DFT-LDA gives layered hexagonal (held flat) ZnO with Na on 8.33% of the cation sites and Y on 8.33% of the cation sites (stress-free, one quasi-random Zn40Na4Y4O48 cell) (remark: not checked against measurements) a relative energy with respect to the wurtzite phase of 71.3 meV per formula unit.
r²SCAN gives zinc blende AlN with Zn on 16.7% of the cation sites and Ge on 16.7% of the cation sites (stress-free, one quasi-random Al32Zn8Ge8N48 cell) (remark: not checked against measurements) a relative energy with respect to the wurtzite phase of 0.0 meV per formula unit.
HSE06 on r2SCAN+rVV10 geometries gives layered hexagonal AlN co-doped with 8.33 cat% Sr and 8.33 cat% Hf, held flat (zero external stress, random alloy modelled by one Al40Sr4Hf4N48 SQS) (remark: not checked against measurements) a relative energy with respect to the wurtzite phase of 256.0 meV per formula unit.
GGA-PBEsol predicts that layered hexagonal GaN co-doped with 37.5 cat% Zn and 12.5 cat% Mo, held flat (zero external stress, random alloy modelled by one Ga24Zn18Mo6N48 SQS) (remark: not checked against measurements; a structure wasn't relaxed in its final electronic state; a structure has almost no gap, so the k-mesh may be too coarse; an electronic state is unsure) has a relative energy with respect to the wurtzite phase of 201.1 meV per formula unit.
DFT-LDA predicts that sphalerite-structure AlN:(Be,Hf) with 8.33 at.% Be and 8.33 at.% Hf relative to all cations (zero external stress, random alloy modelled by one Al40Be4Hf4N48 SQS) (remark: not checked against measurements) has a relative energy with respect to the wurtzite phase of 41.5 meV per formula unit.
HSE06 on r2SCAN+rVV10 geometries gives rock salt AlN with Ga on 4.17% of the cation sites and Y on 4.17% of the cation sites (stress-free, one quasi-random Al44Ga2Y2N48 cell) (remark: the same calculation in r2SCAN+rVV10 missed its lab check) a relative energy with respect to the wurtzite phase of 348.1 meV per formula unit.
DFT-LDA predicts that layered hexagonal GaN co-doped with 2.08 cat% Li and 4.17 cat% Hf, held flat (zero external stress, random alloy modelled by one Ga45Hf2LiN48 SQS) (remark: not checked against measurements) has a relative energy with respect to the wurtzite phase of 408.4 meV per formula unit.
r2SCAN+rVV10 gives vacancy-compensated Y-doped ZnO in the layered hexagonal phase, kept flat, with 12.5% Y and 6.25% vacancies per cation site (zero external stress, random alloy modelled by one Zn39Y6O48 SQS) (remark: not checked against measurements) a relative energy with respect to the wurtzite phase of 112.1 meV per formula unit.
DFT-LDA predicts that rock salt AlN with Be on 4.17% of the cation sites and Ge on 4.17% of the cation sites (stress-free, one quasi-random Al44Be2Ge2N48 cell) (remark: the same calculation in r2SCAN+rVV10 missed its lab check) has a relative energy with respect to the wurtzite phase of 253.9 meV per formula unit.
DFT-LDA gives sphalerite-structure AlN:(Mg,Zr) with 25 at.% Mg and 25 at.% Zr relative to all cations (zero external stress, random alloy modelled by one Al24Mg12Zr12N48 SQS) (remark: not checked against measurements) a relative energy with respect to the wurtzite phase of 39.2 meV per formula unit.
DFT-LDA predicts that layered hexagonal (held flat) AlN with Li on 8.33% of the cation sites and Ti on 16.7% of the cation sites (stress-free, one quasi-random Al36Ti8Li4N48 cell) (remark: not checked against measurements) has a relative energy with respect to the wurtzite phase of 30.6 meV per formula unit.
DFT-LDA predicts that layered hexagonal GaN co-doped with 4.17 cat% Ca and 4.17 cat% Ge, held flat (zero external stress, random alloy modelled by one Ga44Ca2Ge2N48 SQS) (remark: not checked against measurements) has a relative energy with respect to the wurtzite phase of 454.0 meV per formula unit.
GGA-PBEsol predicts that Be+Si co-substituted rocksalt AlN (cation-site fractions: 25% Be, 25% Si) (zero external stress, random alloy modelled by one Al24Be12Si12N48 SQS) (remark: the same calculation in r2SCAN+rVV10 missed its lab check) has a relative energy with respect to the wurtzite phase of 436.1 meV per formula unit.
r2SCAN+rVV10 gives layered hexagonal AlN co-doped with 12.5 cat% Ga and 12.5 cat% Gd, held flat (zero external stress, random alloy modelled by one Al36Ga6Gd6N48 SQS) (remark: not checked against measurements) a relative energy with respect to the wurtzite phase of 266.3 meV per formula unit.
GGA-PBEsol gives sphalerite-structure AlN:(In,Gd) with 8.33 at.% In and 8.33 at.% Gd relative to all cations (zero external stress, random alloy modelled by one Al40In4Gd4N48 SQS) (remark: not checked against measurements) a relative energy with respect to the wurtzite phase of 45.4 meV per formula unit.
HSE06 on r2SCAN+rVV10 geometries gives layered hexagonal AlN co-doped with 12.5 cat% Ga and 12.5 cat% Lu, held flat (zero external stress, random alloy modelled by one Al36Ga6Lu6N48 SQS) (remark: not checked against measurements) a relative energy with respect to the wurtzite phase of 230.2 meV per formula unit.